Compound & Method & Sn-Cl distance to the leaving ligand in the reactant [Å] & Total Wiberg-Mayer bond order to the leaving ligand & Relaxed force constant of the bond that breaks [N/m] & Bader charge on the leaving ligand in the reactant [e] & Electronic dissociation energy to unrelaxed fragments [kJ/mol] \\
\hline
gas-phase reaction SnH2Cl2 → SnH2Cl + Cl & PBE0-D3(BJ) & 2.319 & 0.84 & 230 & -0.58 & 390 \\
gas-phase reaction SnH3Cl → SnH3 + Cl & PBE0-D3(BJ) & 2.336 & 0.83 & 219 & -0.60 & 395 \\
gas-phase reaction SnMeCl3 → SnMeCl2 + Cl & PBE0-D3(BJ) & 2.311 & 0.83 & 232 & -0.56 & 378 \\
gas-phase reaction SnCl3I → SnCl2I + Cl & PBE0-D3(BJ) & 2.299 & 0.84 & 241 & -0.53 & 345 \\
gas-phase reaction SnMe3Cl → SnMe3 + Cl & PBE0-D3(BJ) & 2.362 & 0.78 & 195 & -0.64 & 429 \\
gas-phase reaction SnCl2(OiPr)2 → SnCl(OiPr)2 + Cl & PBE0-D3(BJ) & 2.315 & 0.80 & 224 & -0.56 & 372 \\